Crystal, Functional, Result
gas-phase abstraction Ru(EtCp)2 + F → Ru(cyclo[C(CHCH3)CHCHCHCH])(EtCp) + HF, ωB97X-D3(BJ), entropy of the doublet transition state relative to the separated reactants at 298 K and 1 bar -118.5 J/(mol K); ΔZPVE from the separated reactants to the doublet TS -12.8 kJ mol⁻¹
gas-phase protolysis Mo((CH3)3CN)2Cl2 + HI → Mo((CH3)3CN)2ClI + HCl, ωB97X-D3(BJ), "ΔS‡(298 K, 1 bar) relative to separated reactants on the singlet surface -146.9 J/(mol K); zero-point energy correction to the activation enthalpy from separated reactants (singlet pathway) -2.3 kJ mol⁻¹"